DFT results

Within EAM (force field), Fe2CoPd (R3m, No. 160) (remark: without LO-TO splitting) is found to have a top zone-centre optical mode of 271 1/cm.

InGa3Se2S2 (P3m1) (at 4.5 GPa) was studied in PBE+D3(BJ), where its cell parameter a equals 3.662 angstrom, its unit-cell edge length c equals 15.12 angstrom, its crystallographic density Dx equals 5.165 g cm⁻³, its average distance from each atom to its closest neighbor equals 2.423 angstrom, its shortest Se–X distance (X in the first shell) equals 2.439 angstrom and its longest center-to-vertex distance in the Se coordination polyhedron equals 2.440 angstrom.

Within DFT-PBEsol, CoNiGeSi (Pmm2, No. 25) is found to have a cell volume per atom of 11.9 Å3/atom.

Within DFT-PBEsol, Ge2Si3 (R3m, No. 160) ((0001) biaxial strain, ε = -2.4%) (remark: doubtful: the gap is so narrow that the bands may be crossed or inverted) is found to have a theoretical Eg of 0.05 eV.